AuScTe2 in R3m by DFT-PBE -> heat of formation -0.6 eV per atom